1. α-cristobalite SiO2(101) with 4.9 single silanols per nm², O atom (in C4H10AlO4; bonded to O and C; accepting an H bond from O) of the adsorbed product of the step O-AlMe(OiPr)* + O3 → O-Al(OiPr)(CH2-OOOH)* (earlier: AlMe2(OiPr) monomer binds at O-H and loses Me as CH4), coverage 0.61 per nm²: HSE06 ΔSCF on r2SCAN+rVV10 geometries (remark: its lab check passed, but had no case like this; the product may have lower forms) oxygen 1s ionisation energy referred to the adsorbate-free surface's vacuum level after calibration against a single measured line 540.05 eV, ΔBE(O 1s) vs. the substrate peak 2.10 eV